r2SCAN+rVV10 predicts that Zn_4 on unpassivated Ge(100) p(2×2) (buckled-dimer reconstruction) (unreacted with the surface) (remark: this method missed its lab check; may include a change of the surface itself) has an energy of the heaped or upright form less the flat-lying form of 0.67 eV.
rev-vdW-DF2 gives the band of the Si-O stretch of OH bonded to Si (the higher in wavenumber of 2 such; one mode per cell) at the reacting site before the step O-H* + O-HfI3* → (O)2HfI2* + HI (earlier: HfI4 binds at O-H and loses I as HI) on a-SiO$_{2}$ with 4.1 surface OH sites per nm² (1.5 nm² cell) (remark: not checked against measurements; one small patch, and a learned potential made the glass) an infrared intensity (per cell, field normal to the surface) of 26 km/mol.
rev-vdW-DF2//r2SCAN+rVV10 predicts that the etch step (*N)2(*NH)Si(NH2) + HF(g) → (*N)(*NH)SiF(NH2) + *NH (HF breaking the Si-N back bond (to *N), with a neighbouring group of the surface as the proton's relay) on NH$_{2}$/NH-terminated β-Si$_{3}$N$_{4}$(0001) (6.0 and 6.0 nm⁻², respectively) (1.50 nm² cell) (remark: not checked against measurements) has a reaction energy (from the separated reactants to the product) of -0.10 eV and a reaction energy (from the separated reactants to the product, at the best site found) of -0.27 eV.
DFT-r2SCAN gives an O atom (neighbours Zn at 1.94 Å (which has 4 O), Zn at 1.95 Å (4 O), Zn at 1.96 Å (4 O), Zn at 1.97 Å (4 O); 2.59 Å from the defect) at an O vacancy holding one H (charge +1; as H on metal; the missing O was bonded to 2 In and 2 Zn; nearest metals Zn at 2.2 Å, Zn at 2.3 Å, In at 2.3 Å, In at 2.6 Å and In at 3.0 Å) in amorphous InZnO_x (In/Zn = 2/1) (remark: such values missed their lab check; a learned potential made the glass) a quadrupole coupling C_Q of ¹⁷O of 0.64 MHz and a field-gradient asymmetry η of 0.76.